Computed values

formula & space group & case & method & result \\
\hline
PtPdF6 & R-3, rhombohedral & (11-20) surface plane, d_slab = 7.9 Å & DFT-PBE & surface formation energy 0.5 J/m2 \\
Al2InP2As & Imm2, orthorhombic & (100) surface plane, d_slab = 8.0 Å & DFT (LDA) & calculated smallest valence-to-conduction band gap at the same k-point 1.536 eV \\
Sn2Ge4Se3Te3 & Cm, monoclinic & (010) surface plane, d_slab = 12.5 Å & DFT-PBEsol & E_vac − E_VBM 4.6 eV \\
WZrC2 & P-6m2, hexagonal & (11-20) surface plane, d_slab = 9.3 Å & DFT-PBEsol & density of states N(E) averaged over approximately E_F ± 0.2 eV 0.539 states/eV per atom \\